Computed values

We ran HSE06 hybrid DFT on magnesium metastannate [C2/m, No. 12] and found that its calculated band-gap energy is 3.9 eV. In experiments on MgSnO3 (phase not stated), the optical gap is 3.38 eV (film, direct allowed, spray-deposited from 1:1 Mg:Sn solution, annealed at 500 C, Tauc plot).